Simulation summary

r2SCAN+rVV10 gives the reaction P=O + NH3 → P(NH2)-OH of one molecule with one P=O bond in BPSG with an atomic ratio B:P:Si = 3:2:14 (modeled as Si₂₈B₆P₄O₇₅) (at one 1.45 Å bond picked for a low transition state, with the attacked P bonded to O at 1.45, O at 1.56, O at 1.57 and O at 1.58 Å, and the double bond's O to P at 1.45 Å, the 1st of 2 such, with the molecule beside it, before it reacts) (remark: the glass is a bond-switching model) a distance from the attacked P to the double bond's O of 1.45 Å, a P–N_mol distance at the attacked P of 3.67 angstrom, a r(N_mol···H_transferred) of 1.02 angstrom and a distance from the double bond's O to the transferred H of 3.91 Å.